Simulation summary

CoAgK₂Cl₆ (P3̄m1) / r2SCAN meta-GGA / elastic constant C33: 35.79 GPa / elastic constant C44: 2.00 GPa / Poisson's ratio (Hill average): 0.318
ZrHf₂SiSe₈ (P4̄2m) / DFT (PBEsol) / elastic constant C33: 139.6 GPa / elastic constant C44: 13.08 GPa / median energy of the optical transitions: 2.502 eV / Poisson's ratio (Hill average): 0.398 / longitudinal speed of sound in a polycrystal: 4.167 km/s / transverse speed of sound in a polycrystal: 1.716 km/s
Ta4Nb2C3 (P3m1) / r2SCAN meta-GGA / elastic constant C33: 505.3 GPa / elastic constant C44: 120.1 GPa / Poisson's ratio (Hill average): 0.275 / longitudinal speed of sound in a polycrystal: 5.941 km/s / transverse speed of sound in a polycrystal: 3.309 km/s / elastic Debye temperature: 456.1 K
Al₄CoRh₂ (P4/mmm) / DFT (PBEsol) / elastic constant C33: 263.0 GPa / elastic constant C44: 78.27 GPa / Poisson's ratio (Hill average): 0.317 / longitudinal speed of sound in a polycrystal: 6.418 km/s / transverse speed of sound in a polycrystal: 3.320 km/s / elastic Debye temperature: 459.1 K
BaTa7O9 (P4/mmm) / DFT (PBEsol) / elastic constant C33: 403.4 GPa / elastic constant C44: 116.0 GPa / Poisson's ratio (Hill average): 0.243 / longitudinal speed of sound in a polycrystal: 5.999 km/s / transverse speed of sound in a polycrystal: 3.494 km/s / elastic Debye temperature: 495.3 K
AlTa₂V₃ (P4/mmm) / DFT (PBEsol) / elastic constant C33: 282.6 GPa / elastic constant C44: 56.55 GPa / Poisson's ratio (Hill average): 0.339 / longitudinal speed of sound in a polycrystal: 5.134 km/s / transverse speed of sound in a polycrystal: 2.537 km/s / elastic Debye temperature: 344.3 K
IrFe₃Hf₄ (P4/mmm) / r2SCAN meta-GGA / elastic constant C33: 256.9 GPa / elastic constant C44: 71.91 GPa / largest spin moment on one atom: 1.133 μB / Poisson's ratio (Hill average): 0.319 / longitudinal speed of sound in a polycrystal: 4.336 km/s / transverse speed of sound in a polycrystal: 2.236 km/s
Nb3TiC2Ge2 (P3m1) / DFT (PBEsol) / elastic constant C33: 281.1 GPa / elastic constant C44: 159.8 GPa / Poisson's ratio (Hill average): 0.294 / longitudinal speed of sound in a polycrystal: 6.528 km/s / transverse speed of sound in a polycrystal: 3.523 km/s / elastic Debye temperature: 488.2 K
FeNaP (P4/nmm) / DFT (PBEsol) / elastic constant C33: 51.60 GPa / elastic constant C44: 33.30 GPa / Poisson's ratio (Hill average): 0.200 / longitudinal speed of sound in a polycrystal: 5.428 km/s / transverse speed of sound in a polycrystal: 3.326 km/s / elastic Debye temperature: 435.6 K
YNa₃Cl₆ (R3̄) / DFT (PBEsol) / elastic constant C33: 37.71 GPa / elastic constant C44: 11.97 GPa / Poisson's ratio (Hill average): 0.313 / longitudinal speed of sound in a polycrystal: 3.850 km/s / transverse speed of sound in a polycrystal: 2.008 km/s / elastic Debye temperature: 225.3 K
CrN₂ (P6̄m2) / r2SCAN meta-GGA / elastic constant C33: 1231 GPa / elastic constant C44: 251.0 GPa / Poisson's ratio (Hill average): 0.216 / longitudinal speed of sound in a polycrystal: 10.99 km/s / transverse speed of sound in a polycrystal: 6.619 km/s / elastic Debye temperature: 1096 K
AgFe₂Ti₃ (P4/mmm) / DFT (PBEsol) / elastic constant C33: 213.7 GPa / elastic constant C44: 68.56 GPa / Poisson's ratio (Hill average): 0.319 / longitudinal speed of sound in a polycrystal: 5.887 km/s / transverse speed of sound in a polycrystal: 3.038 km/s / elastic Debye temperature: 422.0 K
Sc4Ag2CuAl (R-3m) / DFT (PBEsol) / elastic constant C33: 169.2 GPa / elastic constant C44: 32.80 GPa / Poisson's ratio (Hill average): 0.326 / longitudinal speed of sound in a polycrystal: 5.058 km/s / transverse speed of sound in a polycrystal: 2.571 km/s / elastic Debye temperature: 323.4 K
Al₃Rh₂Fe (P4/mmm) / r2SCAN meta-GGA / elastic constant C33: 374.2 GPa / elastic constant C44: 132.6 GPa / Poisson's ratio (Hill average): 0.243 / longitudinal speed of sound in a polycrystal: 7.134 km/s / transverse speed of sound in a polycrystal: 4.158 km/s / elastic Debye temperature: 590.1 K
Ga₄FeSc₂Ge₂ (I4/mmm) / r2SCAN meta-GGA / elastic constant C33: 178.7 GPa / elastic constant C44: 44.70 GPa / Poisson's ratio (Hill average): 0.286 / longitudinal speed of sound in a polycrystal: 5.146 km/s / transverse speed of sound in a polycrystal: 2.818 km/s / elastic Debye temperature: 363.6 K
TaMg₂Se₃ (P3̄m1) / r2SCAN meta-GGA / elastic constant C33: 138.1 GPa / elastic constant C44: 60.42 GPa / Poisson's ratio (Hill average): 0.280 / longitudinal speed of sound in a polycrystal: 4.686 km/s / transverse speed of sound in a polycrystal: 2.589 km/s / elastic Debye temperature: 320.3 K
Ru₂BaSbP (I4mm) / HSE06 hybrid DFT / elastic constant C33: 75.42 GPa / elastic constant C44: 35.76 GPa / Poisson's ratio (Hill average): 0.266 / longitudinal speed of sound in a polycrystal: 4.292 km/s / transverse speed of sound in a polycrystal: 2.425 km/s / elastic Debye temperature: 286.3 K
AgCsO (I4/mmm), constrained to the CsAuO lattice / HSE06 hybrid DFT / elastic constant C33: 38.72 GPa / elastic constant C44: 5.72 GPa / Poisson's ratio (Hill average): 0.334 / longitudinal speed of sound in a polycrystal: 2.613 km/s / transverse speed of sound in a polycrystal: 1.303 km/s / elastic Debye temperature: 144.0 K
Nb2NiAl3 (R-3m) / HSE06 hybrid DFT / elastic constant C33: 343.9 GPa / elastic constant C44: 117.5 GPa / Poisson's ratio (Hill average): 0.216 / longitudinal speed of sound in a polycrystal: 7.353 km/s / transverse speed of sound in a polycrystal: 4.426 km/s / elastic Debye temperature: 594.5 K
PbGe₂SeTe₂ (I4/mmm) / DFT (PBEsol) / elastic constant C33: 149.9 GPa / elastic constant C44: 0.87 GPa / Poisson's ratio (Hill average): 0.343
Zn₄CsP₂As (P4/mmm) / r2SCAN meta-GGA / elastic constant C33: 60.73 GPa / elastic constant C44: 21.35 GPa / Poisson's ratio (Hill average): 0.241 / longitudinal speed of sound in a polycrystal: 3.939 km/s / transverse speed of sound in a polycrystal: 2.300 km/s / elastic Debye temperature: 270.9 K
Au₂Rh₂Ca₄CN (I4/mmm) / r2SCAN meta-GGA / elastic constant C33: 323.0 GPa / elastic constant C44: 26.37 GPa / Poisson's ratio (Hill average): 0.284 / longitudinal speed of sound in a polycrystal: 4.546 km/s / transverse speed of sound in a polycrystal: 2.498 km/s / elastic Debye temperature: 309.0 K
BiCaBa (P4/nmm) / HSE06 hybrid DFT / elastic constant C33: 34.64 GPa / elastic constant C44: 5.27 GPa / Poisson's ratio (Hill average): 0.292 / longitudinal speed of sound in a polycrystal: 2.588 km/s / transverse speed of sound in a polycrystal: 1.402 km/s / elastic Debye temperature: 136.5 K
LaAu3Al2 (P6/mmm) / DFT (PBEsol) / elastic constant C33: 198.9 GPa / elastic constant C44: 49.31 GPa / Poisson's ratio (Hill average): 0.337 / longitudinal speed of sound in a polycrystal: 3.963 km/s / transverse speed of sound in a polycrystal: 1.966 km/s / elastic Debye temperature: 243.6 K